Calculated properties

dielectric-dependent PBE0 run on amorphous Zr0.9Si0.1O2 on GaN (remark: a learned potential made the glass) finished: calculated insulator gap = 5.698 eV
dielectric-dependent PBE0 run on Al0.6Si0.4O1.7 in contact with ML MoTe2 (remark: a learned potential made the glass; this method failed its lab check) finished: calculated insulator gap = 8.140 eV
dielectric-dependent PBE0 run on La0.7Ga0.3O1.5 in contact with GaAs (remark: a learned potential made the glass; this method failed its lab check) finished: calculated insulator gap = 5.306 eV
dielectric-dependent PBE0 run on amorphous B0.5Si0.5O1.5N0.17 on GaN (remark: a learned potential made the glass) finished: calculated insulator gap = 8.779 eV
dielectric-dependent PBE0 run on Al0.6Si0.4O1.7 in contact with SiGe (remark: a learned potential made the glass; this method failed its lab check) finished: calculated insulator gap = 8.140 eV
dielectric-dependent PBE0 run on Ta0.6Ti0.4O2.3 in contact with ML MoTe2 (remark: a learned potential made the glass; this method failed its lab check) finished: calculated insulator gap = 5.302 eV
dielectric-dependent PBE0 run on SiO1.22N0.52 in contact with Ga2AsSb (remark: a learned potential made the glass; this method failed its lab check) finished: calculated insulator gap = 6.575 eV
dielectric-dependent PBE0 run on Hf0.7Al0.3O1.85 in contact with AlGaAs2 (remark: a learned potential made the glass; this method failed its lab check) finished: calculated insulator gap = 6.377 eV
dielectric-dependent PBE0 run on Mg0.6Si0.4O1.02N0.25 in contact with GaN (remark: a learned potential made the glass) finished: calculated insulator gap = 5.771 eV
dielectric-dependent PBE0 run on Si0.6Dy0.4O1.54N0.17 in contact with GaN (remark: a learned potential made the glass; 4f levels left out) finished: calculated insulator gap = 6.723 eV
dielectric-dependent PBE0 run on Si3N4 in contact with ML MoS2 (remark: a learned potential made the glass; this method failed its lab check) finished: calculated insulator gap = 4.655 eV
dielectric-dependent PBE0 run on Si0.7Y0.3O1.85 in contact with InGaAs2 (remark: a learned potential made the glass; this method failed its lab check) finished: calculated insulator gap = 7.812 eV
dielectric-dependent PBE0 run on Ca0.8Hf0.2O1.2 in contact with GaN (remark: a learned potential made the glass) finished: calculated insulator gap = 5.224 eV
dielectric-dependent PBE0 run on Sc0.7Tm0.3O1.5 in contact with 4H-SiC (remark: a learned potential made the glass; 4f levels left out) finished: calculated insulator gap = 5.897 eV
dielectric-dependent PBE0 run on Sc0.8Si0.2O1.6 in contact with 4H-SiC (remark: a learned potential made the glass) finished: calculated insulator gap = 6.487 eV
dielectric-dependent PBE0 run on Ga0.5Ge0.5O1.5N0.17 in contact with 4H-SiC (remark: a learned potential made the glass) finished: calculated insulator gap = 4.934 eV